Simulation summary

| Formula | Symmetry | Case | Theory | Remark | Result |
|---|---|---|---|---|---|
| Mg₅Pt₂ | P1̄, triclinic | neutral Mg vacancy defect (next to 5 Mg and 3 Pt), Pt-rich limit, 28-atom supercell | DFT (r2SCAN) | - | formation energy 0.36 eV |
| LaTlI | - | Sr atom occupying a La lattice site in a sheet, 1 of 8 replaced | PBEsol+D3 | doubtful | total spin magnetic moment of the cell 0.000 μB; maximum atom-resolved spin moment 0.000 μB |
| orthorhombic CaNbO₃ | - | - | mBEEF | - | calculated energy band gap 0.00 eV |
| Mg₇TiH₁₆ | Fm3̄m, cubic | - | mBEEF | - | density of electronic states g(E) within roughly 0.4 eV on either side of the Fermi level 0.033 states/eV per atom; maximum atom-resolved spin moment 1.269 μB |